Computed values

CaPt5Si2 [Immm] | DFT (r2SCAN) | net magnetic moment: 0.00 μB/atom
TlBiS2 [R-3m] | DFT (r2SCAN) | net magnetic moment: 0.00 μB/atom
SrTc4As2 [Cmmm] | DFT (r2SCAN) | net magnetic moment: 0.00 μB/atom
Tm6Ni2Sn [Immm] | DFT (r2SCAN) (remark: 4f moments left out) | net magnetic moment: 0.00 μB/atom
epsilon-Cu15Si4 | DFT (r2SCAN) | net magnetic moment: 0.00 μB/atom
gadolinium ditelluride (GdTe2) [Immm] | DFT (r2SCAN) (remark: the magnetic order is undecided) | net magnetic moment: 0.00 μB/atom
MgZn2Te3 [Cmc21] | DFT (r2SCAN) | net magnetic moment: 0.00 μB/atom
Ag3AuTe2 [I4_132] | r2SCAN0 | net magnetic moment: 0.00 μB/atom
SrPtZn [Pnma] | DFT (LDA) | net magnetic moment: 0.00 μB/atom
HfSnO4 [P2/c] | hybrid DFT (HSE06) | net magnetic moment: 0.00 μB/atom
Y6FeBi2 [P-62m] | DFT (r2SCAN) | net magnetic moment: 0.05 μB/atom
PtTe [R-3m] | optB86b-vdW | net magnetic moment: 0.00 μB/atom
SrCu2O2 [I4_1/amd] | r2SCANh | net magnetic moment: 0.00 μB/atom
copper metavanadate (CuV2O6) [P-1] | hybrid DFT (HSE06) (remark: the magnetic order is undecided) | net magnetic moment: 0.11 μB/atom
zirconium germanate (ZrGeO4) [I4_1/a] | PBE0 | net magnetic moment: 0.00 μB/atom
CrFe3B2 [Fmm2] | revTPSS | net magnetic moment: 0.00 μB/atom
Ti2SnO6 [Pnnm] | r2SCANh | net magnetic moment: 0.00 μB/atom
ThNiHg [Cmcm] | DFT (r2SCAN) | net magnetic moment: 0.00 μB/atom
Sb2TeS2 [R-3m] | r2SCAN+rVV10 | net magnetic moment: 0.00 μB/atom
NiZr2N2 [I4/mmm] | DFT (PBEsol) | net magnetic moment: 0.00 μB/atom
α-zinc pyrovanadate [C2/c] | r2SCAN+D4 | net magnetic moment: 0.00 μB/atom
Cu2MgSiSeS3 [Pmn2_1] | hybrid DFT (HSE06) | net magnetic moment: 0.00 μB/atom
Ho4Sb3Te [Pm-3m] | r2SCAN+rVV10 (remark: 4f moments left out) | net magnetic moment: 0.00 μB/atom
SrDy2O4 [Fd-3m] | DFT (r2SCAN) (remark: 4f moments left out) | net magnetic moment: 0.00 μB/atom
CaNiGe2 [Cmcm] | DFT (r2SCAN) | net magnetic moment: 0.00 μB/atom
Fe7Al3 [R-3m] | DFT (r2SCAN) | net magnetic moment: 1.71 μB/atom
CsNbS5 [P2_1/c] | r2SCANh | net magnetic moment: 0.00 μB/atom
Ru8Ir [I4/mmm] | DFT (r2SCAN) | net magnetic moment: 0.85 μB/atom
Zr4Rh7Ge6 [Im-3m] | DFT (r2SCAN) | net magnetic moment: 0.00 μB/atom
Y2ZnO4 [Fd-3m] | r2SCANh | net magnetic moment: 0.00 μB/atom
FeIr3 [Pm-3m] | DFT (r2SCAN) | net magnetic moment: 0.00 μB/atom
Nb2Co21B6 [Fm-3m] | revTPSS | net magnetic moment: 0.68 μB/atom